DFT results

compound	space group	system	functional	remark	result
RhSi	Pnma, orthorhombic	free-standing 0.62 nm diameter [001] nanowire, 14 atoms per repeat, as Rh7Si7	r2SCAN	this method missed its lab check on elements' work functions	Φ 4.44 eV
oxygen vacancy in low-density amorphous InGaZnO4 (5.53 g/cm³)	-	168-atom sample no. 7, Fermi level at the conduction band minimum, against ½O2	HSE06 (relaxed in HSE06)	a learned potential made the glass; not checked against measurements	E_form,min + E_mig (long-range), charge +2 4.08 eV
clean Ru(0001) surface	-	reaction Ru(chd)(CO)3 → Ru(chd)(CO)2* + CO* (Ru(chd)(CO)3 = tricarbonyl(1,3-cyclohexadiene)ruthenium) at a full inhibitor layer of pyridine (bound by pyridine → pyridine*; 2.5 per nm²), 1.57 nm² cell, gas at 10 Pa	transition-state theory on optB88-vdW//r2SCAN+rVV10	not checked against measurements; from a constrained structure, not a true saddle; the inhibitors move aside, over an unknown barrier; the rate leaves out the wait in a deeper state, so may be far too fast; the top may be a constrained point on the way into the layer; with estimated vibrations	Arrhenius activation energy of the reaction from the adsorbed state at 250 °C 1.38 eV; base-10 logarithm of the unimolecular rate constant from the adsorbed state in s⁻¹ at 250 °C -2.7; log10 of the rate constant of the reverse reaction in s⁻¹ at 250 °C -13.1; log10 of the reactive uptake coefficient at 250 °C -14.3
aminated monoclinic HfO2(001), with 3.8 bridging NH2 and 3.8 bridging OH per nm², after replacing 3.8 NH2 per nm² by F	-	1.05 nm² cell	r2SCAN+rVV10	the starting surface has a lower form	Q_Bader (mean) of added F bound to 2 Hf -0.77 e; ⟨d(F–Hf)⟩ for added F bonded to 2 Hf 2.129 Å
Ta	Im-3m, cubic	free-standing 0.7 nm thick (110) film, 3 atomic layers, with 6.5 O atoms/nm² adsorbed in an ordered layer on the top face, 300 K, current along [001]	r2SCAN	not checked against measurements	ballistic conductance per unit width 9.73 G₀/nm; ballistic conductance normalised to cross-sectional area 1.07 ×10¹⁵ S/m²; ballistic conductance per unit area normalised by its bulk value 0.610; σ/σ_bulk in the constant relaxation time approximation with τ = τ_bulk 0.454; ballistic conductance relative to the clean film along the same crystal direction 0.587
amorphous Al2O3 with an amorphous HfO2 overlayer	-	O atom (bonded to 1 Al at 1.74 Å and 2 Hf at 2.07 to 2.12 Å; 2.3 Å from the defect's centre; 0.5 Å into the amorphous Al2O3 from the interface) at an O vacancy (charge 0; 1.9 Å into the amorphous Al2O3 from the interface) in a stack	PBEsol ΔSCF on HSE06 geometries	atoms' shifts narrowly missed their lab check; one small model of the interface	O 1s core-level shift (CLS) referenced to the same atom in the defect-free cell 0.15 eV; O 1s initial-state shift referenced to the same atom without the defect 0.23 eV; O 1s chemical shift due to final-state effects, relative to the same atom in the defect-free system -0.08 eV
antipolar orthorhombic Pbca Hf0.5Zr0.5O2 with an aluminum cation fraction of 6.25% and a compensating oxygen-vacancy concentration of 1.56% of O sites	-	clamped to the polar phase's (111) plane at +2% biaxial strain, in its own lowest orientation, one quasi-random Hf15Zr15Al2O63 cell	PBEsol	not checked against measurements	minimum pseudocubic lattice parameter 5.036 Å; intermediate edge length of the pseudocubic cell 5.087 Å; max(apc, bpc, cpc) 5.248 Å
transition state of the gas-phase silylation Rh(C2H4)2Cp + SiH4 → Rh(C2H4)2(SiH3) + CpH	-	singlet path, step 2 of 2	ωB97X-D3(BJ)	-	hydrogen–carbon distance for the bond that the reaction forms 1.48 Å; H–C Mayer BO (bond made in the reaction) 0.37